Computed values

crystal, symmetry, system, functional, result
monoclinic C4 Hf5 Zr1, "C2/m, #12", (100) face, r2SCAN, work function 3.24 eV
orthorhombic Co7 Ni5, "Pmm2, #25", -, r2SCAN, elongation of the equilibrium shape 1.004; flatness of the equilibrium shape 1; mean surface energy of the equilibrium shape 2.34 J/m²; formation energy of a 5 nm particle 0.214 eV per atom; sphericity of the equilibrium shape 0.93
orthorhombic Al1 N1 O1 Zn1, "Pmc21, #26", -, HSE06, "strength of the strongest infrared line in HSE06 706 km/mol per formula unit; strength per volume of all the infrared lines in HSE06 68.01 km/mol per Å³; share of the strongest infrared line in the strength of all, in HSE06 23 %; highest vibration at Γ, without the longitudinal shift, in HSE06 775 cm⁻¹"
triclinic Ag1 Ga1 S5 Zn3, "P1, #1", Sn_Ga, "the study of a defect (r²SCAN, against HSE06's band edges)", "defect's formation energy in mid-gap, under the growth that favours it 0.52 eV"